Simulation summary

r2SCAN shifted to the HSE06 gap predicts that O14P5Sm (space group No. 14) has a 589 nm refractive index for polarization 29° off the c-axis of 1.61, a n(589 nm) at 29° from the a axis of 1.61 and a refractive index n along [010] at λ = 589 nm of 1.63.
r2SCAN gives Au5Ge2In2 (space group No. 12) a reflectivity (450 nm) of 71 %, a reflectivity (550 nm) of 71 %, a reflectivity (633 nm) of 70 % and a reflectivity (650 nm) of 71 %.
r2SCAN+rVV10 gives As3Ba3Ga (space group No. 62) a pressure derivative of the band gap of -23.6 meV/GPa, a calculated volume deformation potential of the band gap aV of 0.97 eV, a calculated direct band gap deformation potential ∂Eg,dir/∂ln V of 0.66 eV and an incompressibility K of 41.2 GPa.
r2SCAN predicts that Ag2BaMg (space group No. 166) has a modulus of elasticity in shear of 15.9 GPa, an elastic modulus of 41.3 GPa, a Poisson coefficient of 0.30, a ρ of 5.47 g/cm³, an incompressibility K of 33.9 GPa and a Ranganathan–Ostoja-Starzewski anisotropy index of 0.37.
r2SCAN+rVV10 gives SSi3Te3Y8 (space group No. 166) a size of the S NMR quadrupolar coupling CQ of 0.286 MHz and a S NQR frequency ν_NQR (highest line) of 0.143 MHz.
r2SCAN with spin–orbit coupling predicts that BrCl2GaSn (space group No. 11) has a spin splitting of the valence band of 0.00 meV, a linear spin-splitting coefficient for holes of 0.00 eV Å, a conduction-band spin splitting of 0.00 meV and a conduction-band spin-splitting coefficient α of 0.00 eV Å.
r2SCAN predicts that Al5MgPt6 (space group No. 12) has a 46 component of the elastic stiffness tensor in Voigt notation of 0.8 GPa.
r2SCAN predicts that AsCa2Pd3 (space group No. 166) has a modulus of elasticity in shear of 33.0 GPa, an elastic modulus of 88.9 GPa, a Poisson coefficient of 0.35, a ρ of 6.99 g/cm³, an incompressibility K of 95.6 GPa and a Ranganathan–Ostoja-Starzewski anisotropy index of 0.77.
r2SCAN predicts that Mo2Nb2W3 (space group No. 166) has a Drude plasma frequency of 6.51 eV, a r.m.s. Fermi speed of 7.90 ×10⁵ m/s, a λ × ρ0 of 9.61 ×10⁻¹⁶ Ω m², a plasma frequency along the direction where it is lowest of 6.18 eV, a largest principal value of ωp of 6.67 eV and a ρ0λ along the best axis of 9.41 ×10⁻¹⁶ Ω m².
r2SCAN gives AlSnSr (space group No. 194) a ΔHf of -0.53 eV per atom.
r2SCAN predicts that Na2S4O6·2H2O (space group No. 5) has a pressure derivative of the band gap of -168 meV/GPa, a calculated volume deformation potential of the band gap aV of 2.75 eV, a calculated direct band gap deformation potential ∂Eg,dir/∂ln V of 2.74 eV and an incompressibility K of 16.4 GPa.
r2SCAN predicts that Al4Fe7Ge6 (space group No. 229) has an electron occupation of the 4p subshell per germanium atom of 2.9 and an occupied Ge 4p band center relative to the Fermi level of -4.34 eV.